* In2Bi2Se5 (P-3m1): r²SCAN+D4 formation energy per atom -0.5 eV/atom
* LiHfPtAl (F-43m): MACE-MPA-0 (machine-learned potential) bulk modulus K 164 GPa
* stannite Cu2ZnSnS4, +2.25% uniaxial strain along [100], other dimensions held: r2SCAN strain energy 3.199 meV/atom, uniaxial tensile stress (negative in compression) 2.254 GPa
* NiPt2Fe (P4/mmm): LDA magnetic moment per atom 1.1 μ_B/atom
* LiHg2BSe4 (I-4), +3% biaxial strain in the (001) plane: PET-MAD-S 1.6 (machine-learned potential) volume 24 Å^3/atom
* ScTaO4 (C2/m): r2SCAN static ε_r 17
* Pd2In3 (P-3m1), -2% uniaxial strain along [11-20]: PBEsol volume 19 Å^3/atom
* Rb2AuH5 (I4mm), +3.6% biaxial strain in the (001) plane: HSE06 calculated band gap E_g 2.6 eV